Simulation summary

orthorhombic SrCaSi (Pnma, No. 62) (temperature: 300, doping: 20) was studied in a relaxation time of 10 fs in r2SCAN with spin-orbit coupling, where its peak power factor with electrons at 300 K for 10 fs equals 3.2 μW/(cm K²) and its peak power factor with holes at 300 K for 10 fs equals 12.6 μW/(cm K²). Within a relaxation time of 10 fs in r2SCAN with spin-orbit coupling, monoclinic BiHgO2Br (C2/c, No. 15) (temperature: 300, doping: 18) is found to have a peak power factor with electrons at 300 K for 10 fs of 3.1 μW/(cm K²) and a peak power factor with holes at 300 K for 10 fs of 12.1 μW/(cm K²). tetragonal CsSn (P42/nmc, No. 137) (temperature: 300, doping: 20) was studied in a relaxation time of 10 fs in r2SCAN with spin-orbit coupling, where its peak power factor with electrons at 300 K for 10 fs equals 16.2 μW/(cm K²) and its peak power factor with holes at 300 K for 10 fs equals 9.1 μW/(cm K²).